Q: What does rev-vdW-DF2 give for CH2CH2OH* dissociation to CH2CHOH* + H* at the (0001) surface of ruthenium?
A: The C-H bond length in the transition state (breaking bond) is 1.41 Å, the ν_imag of the transition state (magnitude, slab frozen) is 716 cm⁻¹, the transition-state net Bader charge of the adsorbate is -0.26 e and the ΔZPE‡ (forward) is -0.16 eV.